When the reaction EtCpH* → (EtCp)* + H* on Co/Si-terminated CoSi2(110) (EtCpH: 1-ethylcyclopentadiene) is calculated with optB88-vdW//rev-vdW-DF2 (remark: not checked against measurements), the ΔEr (each adsorbed species calculated separately) is 0.37 eV.